Calculated properties

Within DFT-r2SCAN, amorphous Si44Ta40La16 oxynitride with 9% N (remark: a learned potential made the glass) is found to have a formation energy per atom of -2.852 eV atom⁻¹.